Computed values

Task: estimate the HSE result for the strontium–germanium complex (Sr_Zr–Ge_Zr) in monoclinic zirconium dioxide (P2_1/c) (charge -1, spin 1/2, about C1 symmetry, nucleus: Zr with 7 O at 2.00 to 2.36 Å, 2.15 Å from the atom with the most spin) (remark: this charge is never the stable one; the isotropic part is numerically unsure by about 3 MHz; the isotropic part lacks core polarization).
Answer: A(⁹¹Zr) principal value (smallest in magnitude) 11.7 MHz, intermediate-magnitude principal value of the ⁹¹Zr hyperfine tensor 13.2 MHz and ⁹¹Zr principal hyperfine coupling constant of largest magnitude 14.1 MHz

Q: What does HSE give for the magnesium–lanthanum complex (Mg_Hf–La_Hf) in HZO (Pc) (polar orthorhombic phase, Hf and Zr in alternate (001) planes, charge 0, spin 1/2, about C1 symmetry, nucleus: Zr with 7 O at 2.05 to 2.27 Å, 2.09 Å from the atom with the most spin) (remark: a lower, rearranged state exists; the isotropic part is numerically unsure by about 3 MHz; the isotropic part lacks core polarization)?
A: The A(⁹¹Zr) principal value (smallest in magnitude) is 13.8 MHz, the intermediate-magnitude principal value of the ⁹¹Zr hyperfine tensor is 14.4 MHz and the ⁹¹Zr principal hyperfine coupling constant of largest magnitude is 15.5 MHz.